formula	space group	system	theory	remark	result
ZrPtSe₄	P3̄m1	-1% uniaxial deformation along [112̄0]	PBE+D3(BJ)	-	density of electronic states g(E) within roughly 0.2 eV on either side of the Fermi level 0.175 states/eV per atom; strain energy Es 0.827 meV atom⁻¹; uniaxial stress (tension positive) -1.162 GPa
AuSbO₂	R3̄m	-	DFT-r2SCAN	doubtful: it includes the strain energy of another functional's geometry	formation energy from the elements -0.32 eV per atom